compound & space group & method & density ρ [g/cm^3] & atomisation energy per atom [eV atom⁻¹] \\
\hline
CsLiY2O4 & No. 194 & r2SCAN meta-GGA & 5.19 & 5.69 \\